First-principles data

Q: What does a simulation of the tandem cell give for orthorhombic In₂GaP₃ (Imm2) (thickness: 1500, lifetime: 10)?
A: The fill factor (FF) of the top subcell is 87 %.